First-principles data

LAK on r2SCAN geometries run on am-InGaZnO4, O atom (bonded to 1 In and 3 Zn; 3.26 Å from the defect) at interstitial H (charge -1; as H on metal; nearest metals In at 1.9 Å, Ga at 2.0 Å, Zn at 2.6 Å, Ga at 3.1 Å and Zn at 3.4 Å) (remark: such values missed their lab check; a learned potential made the glass; usually not the lowest form at this charge) finished: ¹⁷O NMR quadrupolar coupling parameter C_Q = 1.14 MHz